Simulation summary

We ran PET-MAD-S 1.6 (machine-learned potential) on Hf3TiZr4N2 (Fmmm, No. 69) and found that its formation energy is -0.7 eV per atom.
When Au2SbTe (P-6m2) is calculated with r2SCAN+SOC, the formation energy is 0.1 eV per atom.
We ran DFT (PBEsol) on Sr6InGa2Si3 (C2, No. 5) and found that its formation energy is -0.5 eV per atom.
When Ba3LaO4 (I4/mmm, No. 139) is calculated with DFT (PBEsol), the formation energy is -2.7 eV per atom.